Simulation summary

compound & space group & system & theory & result \\
\hline
MgCdBeSnS$_4$ & I$\bar{4}$ & - & DFT (r2SCAN) & mean electron mass 0.49 electron masses \\
ordered Mg$_{0.25}$Zn$_{0.75}$S$_{0.75}$Te$_{0.25}$ & P3m1 & sheared by +4.5% between the [0001] and [1$\bar{1}$00] axes & DFT-PBEsol & hole mass (harmonic mean over directions) 0.287 m_e; energy relative to the unstrained cell 2.469 meV/atom; shear stress 0.721 GPa \\